r2SCAN ΔSCF run on monoclinic HfO₂, S(O)-Va(O) pair, charge +2, on the O site with 3 Hf at 2.04 to 2.14 Å, atom: O with 4 Hf at 2.12 to 2.33 Å, 2.3 Å from the defect (remark: such values missed their lab check) finished: ΔEB(O 1s) relative to the same site in the perfect lattice = 0.81 eV, O 1s XPS chemical shift vs. the mean of all oxygen sites in the defect-free crystal = 1.05 eV, initial-state O 1s binding-energy shift with respect to the corresponding site in the pristine crystal = 0.87 eV, screening contribution to the O 1s binding-energy shift with respect to the corresponding site in the pristine crystal = -0.06 eV